Calculated properties

r2SCAN+U predicts that VO2F (Pm) has a ρ_calc of 3.52 g/cm3 and an E_hull (compound itself excluded from the hull) of 39 meV per atom.